DFT results

1. F_i in a supercell of amorphous HfO$_2$ between TiN(001) electrode slabs, d = 1.7 Å from the electrode's outermost plane, interface 1, 8.6×10¹³ cm^-2: r2SCAN (remark: one site in one model; includes a wider rearrangement of the stack; only its sign was checked against measurements) shift of the metal/oxide barrier for electrons (positive toward higher effective work function) 0.24 eV
2. Y on the Al site of an amorphous Al$_2$O$_3$ film stacked between Mo(110) electrodes, 2.7 Å from the electrode's outermost atomic layer at interface 1, bonded to 4 O, 8.9×10¹³ cm⁻²: PBEsol (remark: one site in one model; includes a wider rearrangement of the stack; another form of the defect shifts it differently; only its sign was checked against measurements) shift of the metal/oxide barrier for electrons (positive toward higher effective work function) 0.30 eV